Computed values

crystal  symmetry  case  theory  result
CaFeSi₂  Cmcm  on the lattice of CaFeGe2  PBEsol+DMFT  largest lasting moment of a d shell in the paramagnet 1.093 μB; largest instantaneous moment of a d shell 1.952 μB; mass enhancement of the quasiparticles 2.133
Pb₂NiWO₆ (lead nickel tungstate)  C2/m  -  PBEsol+DMFT  largest lasting moment of a d shell in the paramagnet 1.863 μB; largest instantaneous moment of a d shell 1.906 μB
Cr₆FeCo₅  Immm  -  PBEsol+DMFT  largest lasting moment of a d shell in the paramagnet 1.658 μB; largest instantaneous moment of a d shell 2.587 μB; mass enhancement of the quasiparticles 3.124
LaCuSb₂O₇Cl  P4/mmm  at 6 GPa  PBEsol+DMFT  largest lasting moment of a d shell in the paramagnet 0.863 μB; largest instantaneous moment of a d shell 0.945 μB